| Formula | System | Method | Remark | Result |
|---|---|---|---|---|
| thermal ALD of IrAl on Al/Ir-terminated IrAl(110) from Ir(EtCp)(cod), then Al(C2H5)3 | doses: 10 Pa for 2 s then 100 Pa for 10 s, with 5 s purges, cod: 1,5-cyclooctadiene | a mean-field microkinetic model on optB88-vdW//rev-vdW-DF2 (worse than guessing on published processes) | this model missed its lab check; the model has no sink for the precursor's carbon, so any that stays limits growth; no growth of IrAl, with solid C favoured; that may be false, as this functional puts deposition too far uphill | net Al loading per cycle at T = 100 °C 0.00 atoms/nm²; net Ir loading per cycle at T = 100 °C 0.00 atoms/nm²; net Al loading per cycle at T = 400 °C 0.00 atoms/nm²; net Ir loading per cycle at T = 400 °C 0.00 atoms/nm² |
| 4H-SiC(0001), with one H on each top Si atom, after adsorbing 6.1 HF per nm² | 0.98 nm² cell | r²SCAN+rVV10 | a rebuilt layer, which a real surface needn't reach; on the hexagonally stacked one of this polytype's two terraces | mean QTAIM (Bader) atomic charge in the starting surface, surface C subsequently bonded to 1 added H -2.89 e; mean Bader charge of surface C bonded to 1 added H, after modification -2.18 e; mean interatomic distance, prior to modification, along the C–Si back bonds that stay intact, for surface C binding 1 added H 1.883 Å; mean bond distance from surface C carrying 1 added H to its back-bonded Si neighbours, intact bonds, after modification 1.875 Å |